First-principles data

crystal & space group & case & functional & remark & result & experiment \\
\hline
manganese telluride (MnTe) & No. 194 & under biaxial strain of +1% in the (0001) plane & AM05 & - & magnetization M 0.00 μB/atom & - \\
defect chalcopyrite zinc indium selenide & - & - & PBEsol & - & calculated minimum direct band gap 0.896 eV & smallest direct gap 1.82 eV (thiogallate, 300 K, optical) \\
ordered Sc0.5Al0.5BN2 & No. 156 & - & PBEsol & - & CBM effective mass 1.12 m₀ & - \\
ordered ZrS0.5Se1.5 & No. 156 & - & GFN1-xTB (tight binding) & doubtful: it relaxed to a cell whose proportions differ from the given one's by over 8% & elastic constant C33 55.32 GPa; elastic constant C44 7.69 GPa & - \\